Calculations on Mg2Au2Ga (space group C2/m) with HSE06 yield a volume of 19.0 Å³/atom.